Calculated properties

Task: estimate the HSE06 result for neutral Pd on the Te site (Pd_Te) (4-fold site) in Pd3Te8 (No. 148) (33-site supercell).
Answer: electronic DOS in a window of about ±0.4 eV centered on the Fermi energy 0.444 states/eV per atom

Task: estimate the HSE06 result for Tl replacing Ga (Tl_Ga) in SrIn6Ga2 (No. 123) (1 out of 8).
Answer: electronic DOS in a window of about ±0.4 eV centered on the Fermi energy 0.381 states/eV per atom